heavily Se-doped In2O3 (Ia-3) with 2.08% substitution on the O sublattice (9.5×10²⁰ cm⁻³), neutral dopants on a regular lattice, r2SCAN cell of the dopant-free crystal, SOC off
functional: HSE06 on r2SCAN geometries
remark: this method missed its lab check; other states lie between the host-like edges
calculated ΔE_g on doping (host-like band edges): 0.075 eV

molybdenum-doped rutile GeO2 (P42/mnm), 4.17% Ge-site substitution, 1.5×10²¹ cm⁻³, neutral dopants on a regular lattice, r2SCAN cell of the dopant-free crystal, SOC off
functional: HSE06 on r2SCAN geometries
remark: not checked against measurements; other states lie between the host-like edges
calculated ΔE_g on doping (host-like band edges): 0.209 eV
calculated gap between occupied and unoccupied bands of the doped supercell at the sampled k-points: 1.939 eV

Mg-substituted SiGe (F-43m, Si-site dopant fraction 6.25%, dopant concentration 1.5×10²¹ cm⁻³), ordered alloy phase, periodic dopants in the neutral charge state, undoped r2SCAN lattice vectors, spin-orbit effects omitted
functional: r2SCAN meta-GGA
remark: the same calculation in HSE06 missed its lab check
calculated ΔE_g on doping (host-like band edges): -0.258 eV

InGaZnO4 in the R3m structure with 11.1% Sb occupancy of the Zn positions (dopant density 1.4×10²¹ cm⁻³), crystalline, Ga and Zn in distinct layers, ordered neutral dopants, lattice constants fixed at pristine r2SCAN values, dopant site symmetry m, SOC neglected
functional: HSE06 on r2SCAN geometries
remark: this method missed its lab check; another form is close in energy, and other methods may prefer it
calculated ΔE_g on doping (host-like band edges): 0.485 eV

HfS2 in space group P-3m1 doped to 1.7×10²¹ cm⁻³ with N on the S sublattice (5.56% of sites), layered bulk, neutral dopants in a periodic supercell, undoped r2SCAN+rVV10 lattice parameters, without SOC
functional: TASK on r2SCAN+rVV10 geometries
remark: the same calculation in HSE06 missed its lab check
calculated ΔE_g on doping (host-like band edges): 0.278 eV

InAlP2:Mg (P-4m2, 12.5% of In sites, [Mg] = 1.4×10²¹ cm⁻³), ordered alloy phase, periodic dopants in the neutral charge state, undoped r2SCAN lattice vectors, spin-orbit effects omitted
functional: LAK on r2SCAN geometries
remark: the same calculation in HSE06 missed its lab check
calculated ΔE_g on doping (host-like band edges): 0.050 eV

Te-doped AlN (P63mc, 1.39% of N sites substituted, 6.7×10²⁰ cm⁻³), q = 0 dopants in a periodic supercell, undoped-host r2SCAN lattice parameters, site symmetry C_s, scalar-relativistic
functional: LAK on r2SCAN geometries
remark: not checked against measurements; other states lie between the host-like edges
calculated ΔE_g on doping (host-like band edges): 0.082 eV

GaP (F-43m) with In on 3.12% of the Ga sites (7.7×10²⁰ cm⁻³), periodic array of neutral dopants, at the undoped r2SCAN lattice, no spin-orbit coupling
functional: TASK on r2SCAN geometries
remark: the same calculation in HSE06 missed its lab check
calculated ΔE_g on doping (host-like band edges): -0.014 eV

2H-MoSe2 (P63/mmc) with Cl on 1% of the Se sites (3.2×10²⁰ cm⁻³), bulk layered crystal, periodic array of neutral dopants, at the undoped r2SCAN+rVV10 lattice, site symmetry 3m, no spin-orbit coupling
functional: r2SCAN on r2SCAN+rVV10 geometries
remark: the same calculation in HSE06 missed its lab check; another form is close in energy, and other methods may prefer it
calculated ΔE_g on doping (host-like band edges): -0.024 eV

C-substituted BP (F-43m, P-site dopant fraction 3.12%, dopant concentration 1.3×10²¹ cm⁻³), neutral dopants on a regular lattice, r2SCAN cell of the dopant-free crystal, SOC off
functional: LAK on r2SCAN geometries
remark: the same calculation in HSE06 missed its lab check
calculated ΔE_g on doping (host-like band edges): -0.010 eV

anatase TiO2 (I41/amd) doped with Sn on 6.25% of the Ti sites (1.8×10²¹ cm⁻³), neutral dopants on a regular lattice, r2SCAN cell of the dopant-free crystal, SOC off
functional: r2SCAN meta-GGA
remark: the same calculation in HSE06 missed its lab check
calculated ΔE_g on doping (host-like band edges): 0.078 eV

O-doped 2H-MoS2 (P63/mmc) with 1% of S sites substituted (3.7×10²⁰ cm⁻³), layered bulk, neutral dopants in a periodic supercell, undoped r2SCAN+rVV10 lattice parameters, without SOC
functional: r2SCAN on r2SCAN+rVV10 geometries
remark: the same calculation in HSE06 missed its lab check
calculated ΔE_g on doping (host-like band edges): 0.003 eV

In-doped MgZnO2 (Pmc2₁) with 3.12% of the Zn sites replaced by In (6.6×10²⁰ cm⁻³), ordered alloy phase, periodic dopants in the neutral charge state, undoped r2SCAN lattice vectors, spin-orbit effects omitted
functional: LAK on r2SCAN geometries
remark: the same calculation in HSE06 missed its lab check
calculated ΔE_g on doping (host-like band edges): -0.119 eV

V-doped 4H-SiC (P6₃mc, 3.0×10²¹ cm⁻³, 6.25% of Si sites substituted), periodic array of neutral dopants, site beside 4 C (quasi-cubic), at the undoped r2SCAN lattice, no spin-orbit coupling
functional: TASK on r2SCAN geometries
remark: not checked against measurements
calculated ΔE_g on doping (host-like band edges): 0.095 eV

Si-doped AlN (P63mc, 1.39% of Al sites substituted, 6.7×10²⁰ cm⁻³), q = 0 dopants in a periodic supercell, undoped-host r2SCAN lattice parameters, site symmetry C_s, scalar-relativistic
functional: LAK on r2SCAN geometries
remark: not checked against measurements; another form is close in energy, and other methods may prefer it; other states lie between the host-like edges
calculated ΔE_g on doping (host-like band edges): 0.006 eV

N-doped ZnTe (F-43m, 2.8×10²⁰ cm⁻³, 1.56% of Te sites substituted), periodic dopant array, charge state q = 0, cell fixed to the undoped r2SCAN+rVV10 lattice, no SOC
functional: r2SCAN meta-GGA
remark: the same calculation in HSE06 missed its lab check
calculated ΔE_g on doping (host-like band edges): -0.322 eV

Te-substituted Si3Ge (P-4m2, 3.12% of Ge atoms replaced, dopant density 3.8×10²⁰ cm⁻³), ordered alloy phase, periodic dopants in the neutral charge state, undoped r2SCAN lattice vectors, spin-orbit effects omitted
functional: HSE06 on r2SCAN geometries
remark: this method missed its lab check
calculated ΔE_g on doping (host-like band edges): -0.282 eV

Sb-doped GaN (P63mc, 1.39% of N sites substituted, 6.1×10²⁰ cm⁻³), neutral dopants on a regular lattice, r2SCAN cell of the dopant-free crystal, SOC off
functional: r2SCAN meta-GGA
remark: the same calculation in HSE06 missed its lab check; other states lie between the host-like edges
calculated ΔE_g on doping (host-like band edges): 0.132 eV

β-Ga2O3 (C2/m) with Re on 4.17% of the Ga sites (1.6×10²¹ cm⁻³), periodic array of neutral dopants, site beside 6 O, at the undoped r2SCAN lattice, site symmetry m, no spin-orbit coupling
functional: HSE06 on r2SCAN geometries
remark: this method missed its lab check; other states lie between the host-like edges
calculated ΔE_g on doping (host-like band edges): 0.157 eV

O-doped 4H-SiC (P6₃mc, 1.3×10²¹ cm⁻³, 2.78% of C sites substituted), ordered neutral k-site dopants, 4 Si neighbors, undoped-host lattice (r2SCAN), site sym. m, w/o SOC
functional: r2SCAN meta-GGA
remark: not checked against measurements; another form is close in energy, and other methods may prefer it; other states lie between the host-like edges
calculated ΔE_g on doping (host-like band edges): 0.065 eV

Si-doped InSb (F-43m, 9.0×10²⁰ cm⁻³, 6.25% of In sites substituted), periodic dopant array, charge state q = 0, cell fixed to the undoped r2SCAN+rVV10 lattice, no SOC
functional: HSE06 on r2SCAN geometries
remark: this method missed its lab check
calculated ΔE_g on doping (host-like band edges): -0.204 eV

InGaZnO4 (R3m) with W on 4% of the In sites (4.9×10²⁰ cm⁻³), crystal with Ga and Zn in separate layers, periodic array of neutral dopants, at the undoped r2SCAN lattice, site symmetry 3m, no spin-orbit coupling
functional: LAK on r2SCAN geometries
remark: the same calculation in HSE06 missed its lab check; dopant states pin the Fermi level, so the carrier count is an estimate
calculated ΔE_g on doping (host-like band edges): 0.003 eV

AlAs (F-43m) with Zn on 1.56% of the Al sites (3.4×10²⁰ cm⁻³), periodic array of neutral dopants, at the undoped r2SCAN lattice, no spin-orbit coupling
functional: TASK on r2SCAN geometries
remark: the same calculation in HSE06 missed its lab check
calculated ΔE_g on doping (host-like band edges): -0.057 eV

I-doped 2H-MoTe2 (P63/mmc) with 1% of Te sites substituted (2.6×10²⁰ cm⁻³), layered bulk, neutral dopants in a periodic supercell, undoped r2SCAN+rVV10 lattice parameters, without SOC
functional: TASK on r2SCAN+rVV10 geometries
remark: the same calculation in HSE06 missed its lab check
calculated ΔE_g on doping (host-like band edges): -0.017 eV

Nb_Mg-doped MgZnO2 (Pmc21) at 12.5% site fraction, 2.6×10²¹ Nb/cm³, ordered alloy phase, periodic dopants in the neutral charge state, undoped r2SCAN lattice vectors, spin-orbit effects omitted
functional: TASK on r2SCAN geometries
remark: the same calculation in HSE06 missed its lab check
calculated ΔE_g on doping (host-like band edges): -0.124 eV

Zn2SnO4 (P4122) with substitutional Ge_Sn on 6.25% of Sn sites, 7.7×10²⁰ /cm³, neutral dopants on a regular lattice, r2SCAN cell of the dopant-free crystal, SOC off
functional: TASK on r2SCAN geometries
remark: the same calculation in HSE06 missed its lab check
calculated ΔE_g on doping (host-like band edges): -0.008 eV

anatase-phase TiO2 (space group I41/amd) with 3.12% of the Ti atoms replaced by Ce (9.1×10²⁰ cm⁻³), neutral dopants on a regular lattice, r2SCAN cell of the dopant-free crystal, SOC off
functional: LAK on r2SCAN geometries
remark: the same calculation in HSE06 missed its lab check
calculated ΔE_g on doping (host-like band edges): 0.047 eV

cubic BN (F-43m) with Mg/(Mg+B) = 6.25% (5.3×10²¹ cm⁻³), neutral dopants on a regular lattice, r2SCAN cell of the dopant-free crystal, SOC off
functional: HSE06 on r2SCAN geometries
remark: this method missed its lab check
calculated ΔE_g on doping (host-like band edges): -0.412 eV

Ge-doped InSb (F-43m, 9.0×10²⁰ cm⁻³, 6.25% of In sites substituted), periodic dopant array, charge state q = 0, cell fixed to the undoped r2SCAN+rVV10 lattice, no SOC
functional: r2SCAN meta-GGA
remark: the same calculation in HSE06 missed its lab check; the doped cell's gap is inverted
calculated ΔE_g on doping (host-like band edges): -0.263 eV

InAlP2:Ge (P-4m2, 12.5% of Al sites, [Ge] = 1.4×10²¹ cm⁻³), ordered alloy phase, periodic dopants in the neutral charge state, undoped r2SCAN lattice vectors, spin-orbit effects omitted
functional: TASK on r2SCAN geometries
remark: not checked against measurements; other states lie between the host-like edges; the band edge that is followed isn't the host's outermost in this method
calculated ΔE_g on doping (host-like band edges): -0.014 eV

GaAlAs2:S (P-4m2, 6.25% of As sites, [S] = 1.4×10²¹ cm⁻³), ordered alloy phase, periodic dopants in the neutral charge state, undoped r2SCAN lattice vectors, spin-orbit effects omitted
functional: HSE06 on r2SCAN geometries
remark: this method missed its lab check
calculated ΔE_g on doping (host-like band edges): -0.021 eV

GaAlAs2 (P-4m2) with Mg on 6.25% of the Ga sites (6.8×10²⁰ cm⁻³), ordered alloy, periodic array of neutral dopants, at the undoped r2SCAN lattice, no spin-orbit coupling
functional: r2SCAN meta-GGA
remark: the same calculation in HSE06 missed its lab check
calculated ΔE_g on doping (host-like band edges): 0.019 eV